We ran rev-vdW-DF2 on Hf1 Pt1 S3 Te1 [P3m1] (+4.5% [0001] uniaxial strain, lateral dimensions fixed) (remark: doubtful: the gap is so narrow that the bands may be inverted) and found that its harmonic average of the effective mass of holes over crystal directions is 2.415 m_0.
When dry ice (carbon dioxide) is calculated with HSEsol (remark: doubtful), the harmonic average of the effective mass of holes over crystal directions is 5.106 m_0.
When NiAs-type magnesium telluride (+2% [112̄0] uniaxial strain, lateral dimensions fixed) is calculated with r2SCAN, the harmonic average of the effective mass of holes over crystal directions is 0.340 m_0, the total energy per atom referenced to zero strain is 2.659 meV/atom and the uniaxial stress (+ tensile, − compressive) is 1.593 GPa.
When Sb2Se2Te [R-3m] (+2% uniaxial strain along [0001]) is calculated with rVV10 (remark: doubtful: the gap is so narrow that the bands may be inverted), the harmonic average of the effective mass of holes over crystal directions is 0.145 m_0.
When HfCl4 [P2/c] (+1% biaxial strain in the (001) plane) is calculated with rev-vdW-DF2 (remark: doubtful), the harmonic average of the effective mass of holes over crystal directions is 1.684 m_0.
When As1 Ir1 Te1 [Pca2₁] is calculated with TASK, the harmonic average of the effective mass of holes over crystal directions is 0.322 m_0 and the median energy of optical excitations is 4.199 eV.
When Li1 O6 Ru1 Y2 [P2₁/c] (cell parameters taken from LiLa₂RuO₆) is calculated with PBEsol (remark: doubtful), the harmonic average of the effective mass of holes over crystal directions is 2.190 m_0.
We ran r2SCAN+D3(BJ) on C₄H₈N₂O₂Se [P1̄] (remark: doubtful) and found that its harmonic average of the effective mass of holes over crystal directions is 3.742 m_0.
We ran HSE06 on delafossite copper indium oxide [R3̄m] ([11̄00], [112̄0] shear strain component = +4.5%) (remark: doubtful) and found that its harmonic average of the effective mass of holes over crystal directions is 2.108 m_0.
We ran PBEsol on F6 In1 Sb1 [C2/m] (+3% [100] uniaxial strain, lateral dimensions fixed) (remark: doubtful) and found that its harmonic average of the effective mass of holes over crystal directions is 1.127 m_0.
When moissanite-6H (silicon carbide) is calculated with GLLB-SC (remark: doubtful: the result may have an error that comes from the set-up or the analysis), the harmonic average of the effective mass of holes over crystal directions is 0.632 m_0. Experimentally, it has a hole mass of 1 m_e (6H, p-type, Hall measurements).
We ran mBJ on Cd2 Hf1 O6 Ti1 [R3] (remark: doubtful) and found that its harmonic average of the effective mass of holes over crystal directions is 2.268 m_0.